Simulation summary

DFT-r2SCAN predicts that L12 FePd3 has a single-axis rms displacement u_rms (Fe, 0 K) of 0.044 Å and a single-axis rms displacement u_rms (Pd, 0 K) of 0.036 Å.
r2SCAN+U predicts that CoSn2O5 (space group Cmcm) has a single-axis rms displacement u_rms (Co, 0 K) of 0.041 Å, a single-axis rms displacement u_rms (Sn, 0 K) of 0.030 Å and a single-axis rms displacement u_rms (O, 0 K) of 0.057 Å.
DFT-r2SCAN gives rhombohedral manganese(II) carbodiimide (space group R-3m) a single-axis rms displacement u_rms (Mn, 0 K) of 0.045 Å, a single-axis rms displacement u_rms (C, 0 K) of 0.057 Å and a single-axis rms displacement u_rms (N, 0 K) of 0.062 Å.
DFT-r2SCAN gives zircon-type yttrium orthoarsenate (space group I41/amd) a single-axis rms displacement u_rms (Y, 0 K) of 0.034 Å, a single-axis rms displacement u_rms (As, 0 K) of 0.033 Å and a single-axis rms displacement u_rms (O, 0 K) of 0.059 Å.
DFT-r2SCAN gives MgGeAs2 (space group I-42d) a single-axis rms displacement u_rms (Mg, 0 K) of 0.061 Å, a single-axis rms displacement u_rms (Ge, 0 K) of 0.042 Å and a single-axis rms displacement u_rms (As, 0 K) of 0.044 Å.
DFT-r2SCAN gives monoclinic BHO4Zn2 (space group P21) a single-axis rms displacement u_rms (Zn, 0 K) of 0.046 Å, a single-axis rms displacement u_rms (H, 0 K) of 0.133 Å, a single-axis rms displacement u_rms (B, 0 K) of 0.055 Å and a single-axis rms displacement u_rms (O, 0 K) of 0.063 Å.
DFT-r2SCAN gives monoclinic Ag3In2O12P3 (space group C2/c) a single-axis rms displacement u_rms (Ag, 0 K) of 0.052 Å, a single-axis rms displacement u_rms (In, 0 K) of 0.035 Å, a single-axis rms displacement u_rms (P, 0 K) of 0.041 Å and a single-axis rms displacement u_rms (O, 0 K) of 0.060 Å.
r2SCAN+U gives tetragonal Ba2FFeO3 (space group P4/nmm) a single-axis rms displacement u_rms (Ba, 0 K) of 0.035 Å, a single-axis rms displacement u_rms (Fe, 0 K) of 0.039 Å, a single-axis rms displacement u_rms (O, 0 K) of 0.059 Å and a single-axis rms displacement u_rms (F, 0 K) of 0.075 Å.
r2SCAN+rVV10 gives GeI2 (space group P63mc) a single-axis rms displacement u_rms (Ge, 0 K) of 0.057 Å and a single-axis rms displacement u_rms (I, 0 K) of 0.045 Å.
DFT-r2SCAN predicts that trigonal Cu2GaInO4 (space group P-3m1) has a single-axis rms displacement u_rms (Cu, 0 K) of 0.050 Å, a single-axis rms displacement u_rms (In, 0 K) of 0.033 Å, a single-axis rms displacement u_rms (Ga, 0 K) of 0.038 Å and a single-axis rms displacement u_rms (O, 0 K) of 0.052 Å.
DFT-r2SCAN gives La3(BO3)S3 (space group P-1) a single-axis rms displacement u_rms (La, 0 K) of 0.035 Å, a single-axis rms displacement u_rms (B, 0 K) of 0.054 Å, a single-axis rms displacement u_rms (O, 0 K) of 0.061 Å and a single-axis rms displacement u_rms (S, 0 K) of 0.052 Å.
DFT-r2SCAN predicts that SrCu3Sn4O12 (space group Im-3) has a single-axis rms displacement u_rms (Sr, 0 K) of 0.037 Å, a single-axis rms displacement u_rms (Cu, 0 K) of 0.039 Å, a single-axis rms displacement u_rms (Sn, 0 K) of 0.029 Å and a single-axis rms displacement u_rms (O, 0 K) of 0.054 Å.
r2SCAN+U gives triclinic Fe2InO6Sn (space group P1) a single-axis rms displacement u_rms (Fe, 0 K) of 0.040 Å, a single-axis rms displacement u_rms (In, 0 K) of 0.033 Å, a single-axis rms displacement u_rms (Sn, 0 K) of 0.030 Å and a single-axis rms displacement u_rms (O, 0 K) of 0.054 Å.
DFT-r2SCAN predicts that scheelite-type praseodymium orthoarsenate has a single-axis rms displacement u_rms (Pr, 0 K) of 0.032 Å, a single-axis rms displacement u_rms (As, 0 K) of 0.033 Å and a single-axis rms displacement u_rms (O, 0 K) of 0.057 Å.
DFT-r2SCAN gives tetragonal B4NiY (space group I4/mmm) a single-axis rms displacement u_rms (Y, 0 K) of 0.035 Å, a single-axis rms displacement u_rms (Ni, 0 K) of 0.037 Å and a single-axis rms displacement u_rms (B, 0 K) of 0.054 Å.
DFT-r2SCAN predicts that monoclinic C3N2Ti6 (space group C2/m) has a single-axis rms displacement u_rms (Ti, 0 K) of 0.036 Å, a single-axis rms displacement u_rms (C, 0 K) of 0.050 Å and a single-axis rms displacement u_rms (N, 0 K) of 0.049 Å.
r2SCAN+rVV10 predicts that layered double perovskite CdCl12Cs4Sb2 has a single-axis rms displacement u_rms (Cs, 0 K) of 0.055 Å, a single-axis rms displacement u_rms (Cd, 0 K) of 0.043 Å, a single-axis rms displacement u_rms (Sb, 0 K) of 0.042 Å and a single-axis rms displacement u_rms (Cl, 0 K) of 0.073 Å.
DFT-r2SCAN gives half-Heusler PdSnZr a single-axis rms displacement u_rms (Zr, 0 K) of 0.035 Å, a single-axis rms displacement u_rms (Pd, 0 K) of 0.035 Å and a single-axis rms displacement u_rms (Sn, 0 K) of 0.034 Å.
DFT-r2SCAN gives cubic perovskite BaNbO3 (space group Pm-3m) a single-axis rms displacement u_rms (Ba, 0 K) of 0.035 Å, a single-axis rms displacement u_rms (Nb, 0 K) of 0.030 Å and a single-axis rms displacement u_rms (O, 0 K) of 0.055 Å.
DFT-r2SCAN gives orthorhombic Ca5F22Zr3 (space group P21212) a single-axis rms displacement u_rms (Ca, 0 K) of 0.050 Å, a single-axis rms displacement u_rms (Zr, 0 K) of 0.033 Å and a single-axis rms displacement u_rms (F, 0 K) of 0.062 Å.
DFT-r2SCAN predicts that tetragonal Hf2Pt4Sb4Zr (space group I-42m) has a single-axis rms displacement u_rms (Hf, 0 K) of 0.029 Å, a single-axis rms displacement u_rms (Zr, 0 K) of 0.033 Å, a single-axis rms displacement u_rms (Pt, 0 K) of 0.030 Å and a single-axis rms displacement u_rms (Sb, 0 K) of 0.033 Å.
DFT-r2SCAN predicts that Ti4CoBi2 (space group I4/mcm) has a single-axis rms displacement u_rms (Ti, 0 K) of 0.045 Å, a single-axis rms displacement u_rms (Co, 0 K) of 0.046 Å and a single-axis rms displacement u_rms (Bi, 0 K) of 0.033 Å.
DFT-r2SCAN predicts that Ba2MgTeO6 (space group Fm-3m) has a single-axis rms displacement u_rms (Ba, 0 K) of 0.034 Å, a single-axis rms displacement u_rms (Mg, 0 K) of 0.052 Å, a single-axis rms displacement u_rms (Te, 0 K) of 0.027 Å and a single-axis rms displacement u_rms (O, 0 K) of 0.057 Å.
r2SCAN+rVV10 gives rhombohedral Bi6MnTe10 (space group R-3m) a single-axis rms displacement u_rms (Bi, 0 K) of 0.038 Å, a single-axis rms displacement u_rms (Mn, 0 K) of 0.054 Å and a single-axis rms displacement u_rms (Te, 0 K) of 0.041 Å.